With r²SCAN, we obtain for Ti2WCr3 (space group No. 123) an average DOS within approximately ±0.4 eV of the Fermi level of 0.902 states/eV per atom, a spin polarisation in the vicinity of the Fermi level of -67.55 %, a VRH shear modulus G of 66.83 GPa, a modulus of elasticity (Hill average) of 175.3 GPa, a c11 of 290.3 GPa and a c12 of 99.92 GPa.
With GGA-PBEsol, we obtain for TaCoCuAl (space group No. 99) an average DOS within approximately ±0.4 eV of the Fermi level of 0.647 states/eV per atom.
With GGA-PBEsol, we obtain for HfMoS2TeSe (space group Imm2) an average DOS within approximately ±0.4 eV of the Fermi level of 0.580 states/eV per atom and a ΔE_mix vs. Imm2 Hf2S2TeSe and Imm2 Mo2S2TeSe of 87.97 meV/atom.
Calculations on Ge substituting for Ga in Sr2RuGa6 (space group P-3) (1 in 18) with HISS yield an average DOS within approximately ±0.4 eV of the Fermi level of 0.292 states/eV per atom.
Calculations on Mg2Sc3MnS8 (space group No. 166) with DFT-LDA yield an average DOS within approximately ±0.4 eV of the Fermi level of 0.164 states/eV per atom, a spin polarisation in the vicinity of the Fermi level of 78.00 % and a maximum spin magnetic moment on a single atom of 3.637 μ_B.
Calculations on TaRuSi (space group No. 11) with r²SCAN+SOC yield an average DOS within approximately ±0.4 eV of the Fermi level of 0.582 states/eV per atom.
With HSE, we obtain for the neutral point defect Pd_Rh (next to 2 Pd and 10 Rh) in Rh8Pd (space group No. 139) (27 atoms/cell) an average DOS within approximately ±0.4 eV of the Fermi level of 1.044 states/eV per atom.
Calculations on Mo3ReS6Te2 (space group No. 25) with SG4 yield an average DOS within approximately ±0.4 eV of the Fermi level of 0.266 states/eV per atom.
Calculations on ScZnIn2 (space group No. 123) with GAM yield an average DOS within approximately ±0.4 eV of the Fermi level of 0.388 states/eV per atom.
With HSE, we obtain for Ni5Al3 (space group Pbam) an average DOS within approximately ±0.4 eV of the Fermi level of 0.314 states/eV per atom.
Calculations on Cl substituting for O (site 2 of 8) in MgNb3O8 (space group Cm) (12.5% Cl) with r²SCAN yield an average DOS within approximately ±0.4 eV of the Fermi level of 0.351 states/eV per atom.
With r²SCAN+SOC, we obtain for a neutral H interstitial in CaNbSi2O7 (space group C2) (33-atom cell) an average DOS within approximately ±0.4 eV of the Fermi level of 0.421 states/eV per atom.
With r²SCAN+rVV10, we obtain for the point defect Co_Ni (12-fold site) in Ni5InP (space group No. 123) (1 out of 20) an average DOS within approximately ±0.4 eV of the Fermi level of 0.548 states/eV per atom.
Calculations on the neutral point defect V_Nb (site 1 of 4) in ordered Ta0.125Nb0.875P (space group No. 35) (32 atoms/cell) with r²SCAN+SOC yield an average DOS within approximately ±0.4 eV of the Fermi level of 0.385 states/eV per atom.
Calculations on RhCu7 (space group Fm-3m) with HSE yield an average DOS within approximately ±0.4 eV of the Fermi level of 0.324 states/eV per atom.
Calculations on the neutral point defect Xe_i in Y3Fe4Si4 (space group No. 217) (33 atoms/cell) with r²SCAN+rVV10 yield an average DOS within approximately ±0.4 eV of the Fermi level of 0.634 states/eV per atom.
With HSE, we obtain for ScBiRu2O6 (space group No. 146) (remark: doubtful: the average over energy may be far from the value at the Fermi level itself, and can even change the other way) an average DOS within approximately ±0.4 eV of the Fermi level of 0.365 states/eV per atom.
With r²SCAN, we obtain for Hf substituting for Ca in CaPtAl2 (space group R3m) (1 in 8) an average DOS within approximately ±0.4 eV of the Fermi level of 0.390 states/eV per atom.
Calculations on Ba3SrAg (space group No. 221) with TPSS yield an average DOS within approximately ±0.4 eV of the Fermi level of 1.314 states/eV per atom.
With HSE, we obtain for a neutral In-on-Zr antisite (8-fold site) in Zr5In3 (space group P63/mcm) (32-atom cell) an average DOS within approximately ±0.4 eV of the Fermi level of 0.702 states/eV per atom.
With HSE, we obtain for the point defect Ir_Ge in A15 Nb3Ge (space group No. 223) (with 12.5% iridium) an average DOS within approximately ±0.4 eV of the Fermi level of 0.746 states/eV per atom.
With vdW-DF2, we obtain for Sr substituting for La (14-fold site) in La2Pd3NiGa2 (space group P3m1) (1 in 8) an average DOS within approximately ±0.4 eV of the Fermi level of 0.593 states/eV per atom.
With r²SCAN, we obtain for a neutral Ir vacancy (next to 11 Ir and 1 Mn) in MnIr8 (space group I4/mmm) (27-atom cell) an average DOS within approximately ±0.4 eV of the Fermi level of 0.911 states/eV per atom, a spin polarisation in the vicinity of the Fermi level of 1.92 % and a maximum spin magnetic moment on a single atom of 3.369 μ_B.
With DFT-LDA, we obtain for the neutral point defect V_Fe in Fe2PtAl3 (space group No. 123) (24 atoms/cell) an average DOS within approximately ±0.4 eV of the Fermi level of 0.732 states/eV per atom, a total spin magnetic moment of the cell of 0.019 μ_B and a maximum spin magnetic moment on a single atom of 0.006 μ_B.
Calculations on A15 Ta3Sn with GGA-PBEsol yield an average DOS within approximately ±0.4 eV of the Fermi level of 1.020 states/eV per atom.
Calculations on the neutral point defect B_i in Mg3Y3RhPd2 (space group No. 157) (27 atoms/cell) with HSE yield an average DOS within approximately ±0.4 eV of the Fermi level of 0.549 states/eV per atom.
Calculations on the neutral point defect Ge_Ga in Ca5GaGe2 (space group No. 140) (32 atoms/cell) with GGA-PBEsol (remark: doubtful: the average over energy may be far from the value at the Fermi level itself, and can even change the other way) yield an average DOS within approximately ±0.4 eV of the Fermi level of 0.602 states/eV per atom.
With r²SCAN+rVV10, we obtain for the neutral point defect V_Ni (next to 4 Cu and 8 Ni) in Ni3Cu4 (space group No. 139) (35 atoms/cell) an average DOS within approximately ±0.4 eV of the Fermi level of 0.786 states/eV per atom and a maximum spin magnetic moment on a single atom of 0.669 μ_B.
Calculations on Pt substituting for Ni (12-fold site) in Ni4GeSi (space group P4mm) (1 in 16) with SCAN+rVV10 yield an average DOS within approximately ±0.4 eV of the Fermi level of 0.299 states/eV per atom.
Calculations on Au7CdAg2 (space group C2/m) with WC yield an average DOS within approximately ±0.4 eV of the Fermi level of 0.272 states/eV per atom.
Calculations on Zr2Nb2CN (space group No. 99) with DFT-LDA yield an average DOS within approximately ±0.4 eV of the Fermi level of 0.745 states/eV per atom.
With r²SCAN, we obtain for Zn substituting for Au in Nb3Au2 (space group I4/mmm) (1 in 10) an average DOS within approximately ±0.4 eV of the Fermi level of 0.589 states/eV per atom.